Computed values

| formula | case | theory | remark | result |
|---|---|---|---|---|
| aqueous reaction [La(SO$_4$)(H$_2$O)$_8$]+ + SO$_4$2- ⇄ [La(SO$_4$)$_2$(H$_2$O)$_7$]- + H$_2$O | ligand, in any protonation state: sulfate | ωB97M-V/C-PCM//B3LYP-D4 with no outer waters | the same calculation in ωB97M-V/SMD missed its lab check | log stability constant (log₁₀ K) at 25 °C 14.2 |
| amorphous mixed oxide of indium, gallium and zinc in the atomic proportions 1:3:6 | metal atom (of those within 4 Å) whose 1s level changes most at an O vacancy (charge +2) | LAK ΔSCF on r2SCAN geometries | not checked against measurements; a learned potential made the glass; most sites include a lasting rearrangement of the glass | 1-standard-deviation spread of the Ga 2p XPS chemical shift over the 7 sites at which that atom is gallium 0.40 eV; 1-standard-deviation spread of the In 3d XPS chemical shift over the 6 sites at which that atom is indium 0.26 eV |
| gaseous Rh(C2H4)(CO) | name: carbonyl(ethylene)rhodium | binary-encounter-Bethe (BEB) theory on G0W0 levels//ωB97X-D3(BJ) | not checked against measurements | electron-impact ionisation rate coefficient for Maxwellian electrons at kT = 2 eV 9.3e-16 m³/s; electron-impact ionisation rate coefficient for Maxwellian electrons at kT = 3 eV 5.6e-15 m³/s; electron-impact ionisation rate coefficient for Maxwellian electrons at kT = 5 eV 2.9e-14 m³/s; electron-impact ionisation rate coefficient for Maxwellian electrons at kT = 10 eV 1.3e-13 m³/s |
| elementary step H$_2$O* → OH* + H* on the Si-precovered (15.3 per nm²) Si-terminated IrSi(011) surface, axes b < a < c | slab area 1.57 × 10⁻¹⁴ cm² per cell | optB88-vdW//rev-vdW-DF2 | not checked against measurements; the surface itself rearranges; the layer is metastable | reaction energy with each species adsorbed separately -1.93 eV |
| alpha-alumina | vanadium-on-Al substitution, spin-polarized, total moment 0 μB at charge state +2 and 1 μB at charge state +1 | DFT-r2SCAN | such energies were too low in their lab check | vertical emission energy for radiative capture of an electron by the defect in charge state +2 4.87 eV; optical ionization energy (vertical) for electron detrapping from charge +1 7.09 eV; vertical optical emission energy, defect to valence band, charge +1 before capture 0.06 eV; vertical optical ionization energy, hole to the valence band, initial charge state +2 2.28 eV |
| amorphous Ga-Zn oxide (Ga:Zn = 2:1) | 48 Ga atoms, defect-free, quenched sample 7 | HSE06 on r2SCAN geometries | such values missed their lab check; a learned potential made the glass | mean absolute C_Q(⁷¹Ga) (all sites) 17.3 MHz; average absolute nuclear quadrupole coupling constant (C_Q) of ⁷¹Ga for the 42 sites with 4-fold oxygen coordination 17.0 MHz; average absolute nuclear quadrupole coupling constant (C_Q) of ⁷¹Ga for the 6 sites with 5-fold oxygen coordination 19.3 MHz |
| amorphous ZrO2 | reaction Zr-O + CH3OH → Zr-OCH3 + H-O of one molecule with one Zr-O bond, at one 2.18 Å bond picked for a low product, with the attacked Zr bonded to 6 O, and the leaving O to 4 Zr at angles of 100°, 103° and 106° to the bond | r2SCAN on r2SCAN+rVV10 geometries | barely checked against measurements; a learned potential made the glass; other bonds change too; probably about 0.2 eV too low, to judge by coupled cluster on molecules; the search is unsure in glasses with a metal; the attacked bond doesn't fully break | energy of the activated complex relative to the free gas and the bare glass 2.28 eV; E$_a$ (from the molecule's lowest state next to the bond) 1.43 eV |
| reaction Mo(C6H6)2* + O* → Mo(cyclo[CCHCHCHCHCH])(C6H6)* + OH* on Mo(110) | - | harmonic transition-state theory on RPBE//rev-vdW-DF2 | an adsorbate's ring lies on the surface, and has nearly left its metal | log10 of the reverse reaction rate per site in s⁻¹ at unit coverages and 300 °C -11.2 |